LiBiHf2O6 (R3); DFT (PBEsol); a-axis lattice constant: 5.580 Å; cell parameter along the c axis: 14.20 Å
In2Ga2PAs3 (R3m); r2SCAN meta-GGA; a-axis lattice constant: 4.129 Å; cell parameter along the c axis: 40.55 Å
tetragonal BiOI (P4/nmm), Ge atom occupying a Bi lattice site, sublattice concentration 1/8; rev-vdW-DF2; a-axis lattice constant: 3.975 Å; cell parameter along the c axis: 9.234 Å; ⟨d_NN⟩ (dopant site, 4-fold coordination): 2.012 Å; ΔV_atom/V_atom: -1.660 %
Ti2SiGe (Pmmm), -1.2% biaxial strain in the (100) plane, indexed on the ordered cell; DFT (PBE); a-axis lattice constant: 3.707 Å; unit-cell edge length b: 3.745 Å; cell parameter along the c axis: 4.393 Å